DFT results

IrBaF6 in R-3 was studied in r²SCAN, where its rms displacement at 298 K (Ba, c) equals 0.097 Å, its rms displacement at 298 K (Ba, perpendicular to c) equals 0.102 Å, its rms displacement at 298 K (Ir, c) equals 0.084 Å, its rms displacement at 298 K (Ir, perpendicular to c) equals 0.087 Å, its rms displacement at 298 K (F, c) equals 0.123 Å and its rms displacement at 298 K (F, perpendicular to c) equals 0.124 Å.
Within r²SCAN+U, Fe2Bi5O12 in C2/m is found to have a rms displacement at 298 K (O, a) of 0.093 Å, a rms displacement at 298 K (O, b) of 0.093 Å and a rms displacement at 298 K (O, c) of 0.101 Å.
CrScSr3O6 in R-3c was studied in r²SCAN+U, where its rms displacement at 298 K (O, c) equals 0.073 Å and its rms displacement at 298 K (O, perpendicular to c) equals 0.081 Å.
NbSnScO6 in P42nm was studied in r²SCAN, where its rms displacement at 298 K (O, c) equals 0.068 Å and its rms displacement at 298 K (O, perpendicular to c) equals 0.078 Å.
Within r²SCAN, Pd3As2O8 in P-1 is found to have a rms displacement at 298 K (Pd, a) of 0.095 Å, a rms displacement at 298 K (Pd, b) of 0.103 Å, a rms displacement at 298 K (Pd, c) of 0.085 Å, a rms displacement at 298 K (As, a) of 0.091 Å, a rms displacement at 298 K (As, b) of 0.103 Å and a rms displacement at 298 K (As, c) of 0.087 Å.
Mg3Cs4H10 in Cmce was studied in r²SCAN, where its rms displacement at 298 K (H, a) equals 0.181 Å, its rms displacement at 298 K (H, b) equals 0.178 Å and its rms displacement at 298 K (H, c) equals 0.185 Å.
K2TeO3 in P-3 was studied in r²SCAN, where its rms displacement at 298 K (K, c) equals 0.135 Å, its rms displacement at 298 K (K, perpendicular to c) equals 0.151 Å, its rms displacement at 298 K (Te, c) equals 0.107 Å, its rms displacement at 298 K (Te, perpendicular to c) equals 0.118 Å, its rms displacement at 298 K (O, c) equals 0.179 Å and its rms displacement at 298 K (O, perpendicular to c) equals 0.156 Å.
Within r²SCAN, orthorhombic LiTiO5P is found to have a rms displacement at 298 K (Li, a) of 0.149 Å, a rms displacement at 298 K (Li, b) of 0.132 Å, a rms displacement at 298 K (Li, c) of 0.117 Å, a rms displacement at 298 K (Ti, a) of 0.064 Å, a rms displacement at 298 K (Ti, b) of 0.062 Å and a rms displacement at 298 K (Ti, c) of 0.066 Å.